Simulation summary

| Crystal | Case | Functional | Remark | Result |
|---|---|---|---|---|
| gas-phase dissociative ionization e⁻ + c-C3F6O → C2F3O⁺ (SMILES F[C]1OC1(F)F) (rearranged) + CF3 + 2 e⁻ | parent molecule: hexafluoropropylene oxide | r²SCAN-D4//ωB97X-D3(BJ) | - | thermodynamic threshold (T = 0 K) 11.83 eV |
| bare (0001)-oriented ruthenium surface | surface Ru atom (bonded to H and 9 Ru; level with the adsorbate-free surface's top heavy atom; one of 2 alike) beside reacted MeSH (split into CH3S (on Ru) and H (on Ru)), coverage 0.99 per nm² | r²SCAN ΔSCF on r²SCAN+rVV10 geometries | its lab check passed, but had no case like this; other products may be lower | EB(Ru 3d5/2) (EF = 0, calibrated to one experimental line) 279.68 eV; XPS chemical shift of Ru 3d5/2 from the substrate component -0.31 eV; Ru 3d5/2 XPS shift due to initial-state effects, measured from the substrate's own peak -0.24 eV; Ru 3d5/2 XPS shift due to final-state effects, measured from the substrate's own peak -0.07 eV |
| a free-standing (-111) film of 4 cation layers cut from monoclinic (P21/c) Hf0.5Zr0.5O2 | Hf and Zr in alternate planes, bare | one-shot HSE06 on r²SCAN+rVV10 orbitals and geometries | not checked against measurements; the k-mesh can miss a band edge | electron affinity from the bulk CBM, averaged over both surfaces 2.50 eV |
| HCO* → CH* + O* on Rh(111) precovered with 4.0 CHC/nm² | 1.01 nm² cell | r²SCAN+rVV10//rev-vdW-DF2 | not checked against measurements; the surface itself rearranges; the layer rearranges into a lower form than its reference; the slab's lower magnetic state isn't used | reaction energy for separately adsorbed reactants and products -0.25 eV |
| methyl-functionalized amorphous SiO2 (model of SiOCH) with 2.8 Si-CH3/nm² and 1.4 OH/nm² | reaction O-H* + benzaldehyde → O-(benzaldehyde·H)*, 1.45 nm² cell, gas at 10 Pa | transition-state theory on r²SCAN+rVV10 | this method missed its lab check on sticking probabilities; a lower, reacted state exists; one patch of a glass that a learned potential made; the product can fall back, so it assumes a further step that takes 1 s; the slab may have a lower form | log10 of the net turnover frequency in s⁻¹ at 150 °C, neglecting competing reactions -11.0; log10 of the net turnover frequency in s⁻¹ at 250 °C, neglecting competing reactions -10.0; log10 of the net turnover frequency in s⁻¹ at 350 °C, neglecting competing reactions -10.6; log10 of the net turnover frequency in s⁻¹ at 450 °C, neglecting competing reactions -11.1 |
| a-In–Ga–Zn–O with cation ratio In:Ga:Zn = 2:1:2 | O atom (bonded to 1 In and 2 Ga; 3.19 Å from the defect) at an O vacancy (charge +2; the missing O was bonded to 2 In and 2 Zn; nearest metals In at 2.4 Å, Zn at 2.7 Å, In at 2.8 Å, Zn at 3.2 Å and In at 3.6 Å) | LAK on r²SCAN geometries | such values missed their lab check; a learned potential made the glass; includes a lasting rearrangement of the glass | ¹⁷O QCC (C_Q) 3.95 MHz |
| substrate-free ultrathin HfO2 film (polar orthorhombic Pmn21 parent phase, (110) orientation, 8 cation layers) | indexed on a 3.4 × 5.1 × 3.8 Å cell, bare | r²SCAN+rVV10 | not checked against measurements | effective CN in cation plane 1, numbered from the surface inward and averaged over both faces 5.65; effective CN in cation plane 2, numbered from the surface inward and averaged over both faces 6.7; effective CN in cation plane 3, numbered from the surface inward and averaged over both faces 6.7; effective CN in cation plane 4, numbered from the surface inward and averaged over both faces 6.7 |
| a-In–Ga–Zn–O with cation ratio In:Ga:Zn = 1:4:1 | O atom (bonded to 2 Ga and 1 Zn at 1.84 to 1.95 Å), defect-free, quenched sample 1 | HSE06 on r²SCAN geometries | such values missed their lab check; a learned potential made the glass | ¹⁷O QCC (C_Q) 4.58 MHz |